First-principles data

We ran r2SCAN on La2Pt3Zn4In (space group #115) and found that its position of the reflectivity dip is 440 nm and its reflectance at the dip minimum is 43 %.
When TaRhIrGa (space group #119) is calculated with r2SCAN, the position of the reflectivity dip is 570 nm and the reflectance at the dip minimum is 50 %.
We ran r2SCAN on Ti3Pt2Ga3 (space group #189) and found that its position of the reflectivity dip is 390 nm and its reflectance at the dip minimum is 45 %.
When Y4CTeSe2 (space group P2/m) is calculated with r2SCAN, the position of the reflectivity dip is 450 nm and the reflectance at the dip minimum is 22 %.
When HfNbMo2 (space group #123) is calculated with r2SCAN, the position of the reflectivity dip is 480 nm and the reflectance at the dip minimum is 48 %.
When Y3ScMg12 (space group P4/mmm) is calculated with r2SCAN, the position of the reflectivity dip is 490 nm and the reflectance at the dip minimum is 46 %.
We ran r2SCAN on Sc2Pd2Si (space group #15) and found that its position of the reflectivity dip is 420 nm and its reflectance at the dip minimum is 39 %.
When Ba8IrPdPt2 (space group #65) is calculated with r2SCAN, the position of the reflectivity dip is 430 nm and the reflectance at the dip minimum is 29 %.
We ran r2SCAN on Ni5SiSb (space group #123) and found that its position of the reflectivity dip is 400 nm and its reflectance at the dip minimum is 38 %.
When Yb2Cu4As3 (space group #189) is calculated with r2SCAN, the position of the reflectivity dip is 670 nm and the reflectance at the dip minimum is 35 %.
We ran r2SCAN on Mg2ZrZn9 (space group #166) and found that its position of the reflectivity dip is 630 nm and its reflectance at the dip minimum is 57 %.
We ran r2SCAN on Pt2MnGa (space group #123) and found that its position of the reflectivity dip is 550 nm and its reflectance at the dip minimum is 45 %.
When Sr2ScPd3Sb4 (space group #115) is calculated with r2SCAN, the position of the reflectivity dip is 650 nm and the reflectance at the dip minimum is 33 %.
We ran r2SCAN on Mg2IrIn3 (space group #194) and found that its position of the reflectivity dip is 610 nm and its reflectance at the dip minimum is 54 %.
We ran r2SCAN on La2MgAl (space group P4/mmm) and found that its position of the reflectivity dip is 480 nm and its reflectance at the dip minimum is 57 %.
We ran r2SCAN on MgRuP (space group #62) and found that its position of the reflectivity dip is 540 nm and its reflectance at the dip minimum is 42 %.